In7GaSe6S2 in P1, neutral In vacancy (site 4 of 7), 32-atom cell, from the pure elements by DFT (LDA) (remark: doubtful: it includes the strain energy of another functional's geometry) → E_form 2.4 eV
orthorhombic Pd3Te2 in Cmcm, #63, (1 0 0) slab, 7.8 Å thick film by DFT-PBEsol → surface formation energy 0.7 J m⁻²